First-principles data

formula & space group & system & theory & remark & result \\
\hline
Au4Ag5 & I4/mmm, tetragonal & (110) facet, 12.2 Å film & LDA & - & calculated E_gap 0.00 eV \\
Ba2V3O9 & P2_1, monoclinic & chromium incorporated on the vanadium sublattice (site 3 of 3), 1 in 6 & HSE06 & doubtful: differences from other cells or methods may come from unequal k-meshes, smearings or other settings & highest spin moment of any atom 2.534 Bohr magnetons \\
BaRuIrGe2 & I-4m2, tetragonal & (100) facet, 17.1 Å film & PET-OMat-S (machine-learned potential) & - & surface energy per unit area 1.20 J/m² \\
Ga2V2O7 & C2/m, monoclinic & (010) facet, 12.8 Å film & HSE06 & doubtful & E_vac − E_VBM 6.34 eV \\
SiO2 & I-42d, tetragonal & lithium incorporated on the silicon sublattice, 25% Li & r²SCAN & - & unit-cell edge length a 5.210 Å; lattice parameter c 8.485 Å; mean dopant–neighbour distance over the 4 closest atoms 1.917 Å; atomic volume change ΔΩ/Ω0 28.69 % \\
La3Pt3Ni & Imm2, orthorhombic & (100) facet, 8.1 Å film & PBEsol & - & surface energy per unit area 1.17 J/m² \\
Ti2WCo9 & R3m, rhombohedral & neutral titanium antisite on the cobalt site (site 1 of 3), 36-atom cell & PBEsol & - & density of states within about 0.4 eV of the Fermi energy 1.166 states/eV per atom \\
Nb2FePd & P4/mmm, tetragonal & (110) facet, 7.9 Å film & HSE06 & - & E_vac − EF 4.05 eV \\
Co2PtNi8 & C2/m & - & HISS & - & calculated E_gap 0.00 eV \\
Ba5Bi2O2 & P4/mmm, tetragonal & neutral bismuth vacancy (12-fold site), 36-atom cell & r²SCAN & - & average outward displacement of the defect's nearest neighbors 0.057 Å; maximum atomic displacement in the host lattice 0.068 Å \\
Ta2SnO6 & C2/m, monoclinic & (110) facet, 3.5 Å film & HISS+SOC & doubtful: it includes the strain energy of another functional's geometry & surface energy per unit area 0.69 J/m² \\
Sc2Ir3Sn2 & R3m, rhombohedral & neutral scandium antisite on the tin site (7-fold site), 28-atom cell, from the pure elements & SOGGA & doubtful: it includes the strain energy of another functional's geometry & defect formation enthalpy ΔHf -0.31 eV \\